## gas-phase dissociative ionization e⁻ + Ga(EtCp) → Ga⁺ + EtCp + 2 e⁻
PBE0-D3(BJ)//ωB97X-D3(BJ) results
remark: not checked against measurements
thermodynamic energy threshold E_thr at 0 K: 9.53 eV

## chlorine-terminated Si(001)-2×1 surface, reaction AsH3(g) + Cl* → AsH2* + HCl(g) (exchange with a surface group; the two bonds swap partners) at a surface Ge atom next to Si, cell area 2.36 nm²
r2SCAN+rVV10 results
remark: not checked against measurements; includes a rearrangement after desorption
desorption energy of the gas-phase product: -0.17 eV

## Pd2Si in P-62m, exactly stoichiometric
RPBE + transition-state theory with r2SCAN vibrations results
remark: the same calculation in r2SCAN missed its lab check on diffusion in compounds; the vibrations may not be converged with the k-points; the crystal distorts easily, so it may depend on the cell; may be far off, as the crystal is nearly unstable; a lower path may exist
log₁₀ of the c-axis Pd diffusivity for net mass transport (not the tracer diffusivity) in cm²/s at 100 °C: -25.3
log₁₀ of the c-axis Pd diffusivity for net mass transport (not the tracer diffusivity) in cm²/s at 300 °C: -17.8
log₁₀ of the c-axis Pd diffusivity for net mass transport (not the tracer diffusivity) in cm²/s at 400 °C: -15.9

## C replacing O, with added F, close to the interface of the a-SiO2/a-InGaZnO4 heterostructure, model no. 2, distance from interface 1 into the amorphous InGaZnO4: 2.0 Å
HSE06 hybrid DFT results
remark: one site in one model; a nearby site is lower; a lower state of another sort isn't counted; includes a wider rearrangement of the stack; not checked against measurements
detachment energy of fluorine as a free atom, with the charge state staying at +2: 3.28 eV